DFT results

With LDA, we obtain for AuGaSe₂ in P4₂/m (biaxially strained by -1% in the (110) plane) a mean atomic volume of 26.4 Å^3/atom.
Calculations on TiVMo₂N₂ in Imm2 with vdW-DF3-opt2 yield a mean atomic volume of 11.4 Å^3/atom.